Calculated properties

GGA-PBEsol run on Pd3Au2AgSn6 intermetallic (space group C2/m, #12), (100) surface plane, film 6.6 angstroms in thickness finished: E_surf = 1.02 J m⁻²